Task: estimate the LDA result for the (100) surface of Sn3Ge2Si (space group I-4m2, No. 119) (H-capped slab of thickness 4.3 Å).
Answer: E_vac − E_VBM 4.88 eV

Task: estimate the PBEsol+DMFT result for Cd substituting for Al in Fe2AlB2 (space group P4/mbm) (1 in 6).
Answer: largest long-lived d-shell local moment in the paramagnetic state 0.798 μB and highest instantaneous on-site magnetic moment of the d electrons 1.804 μB